At the vdW-DF2 level, Hg2Cd3S4Se (R3m) (+3% biaxial strain parallel to (0001)) (remark: without LO-TO splitting) shows a highest phonon wavenumber at q = 0 (without LO–TO splitting) of 250 cm-1.
At the r²SCAN level, Zn3Cd2In2S8 (F222) (-3.6% (001) biaxial strain, out-of-plane dimension fixed) (remark: without LO-TO splitting) shows a highest phonon wavenumber at q = 0 (without LO–TO splitting) of 357 cm-1.
At the r²SCAN level, Al2Ga3P4Sb (R3m) (remark: without LO-TO splitting) shows a highest phonon wavenumber at q = 0 (without LO–TO splitting) of 448 cm-1.
According to r²SCAN, Cu2SnTe3 (Imm2) (+1.6% biaxial strain parallel to (001)) (remark: without LO-TO splitting) has a highest phonon wavenumber at q = 0 (without LO–TO splitting) of 180 cm-1.